## a 5-atom Co cluster on hydroxylated monoclinic HfO2(-111), with 2.3 terminal OH and 2.3 bridging OH per nm², lowest flat-lying form
r²SCAN+rVV10 results
shortest Co-Co distance in the cluster: 2.24 Å
distance to the nearest surface O atom: 1.95 Å
net Bader charge of the cluster: 0.57 e
Σm_Hirshfeld over the cluster atoms (spin only): 9.4 μB
E_adh, frozen free-cluster reference (positive = bound): 5.74 eV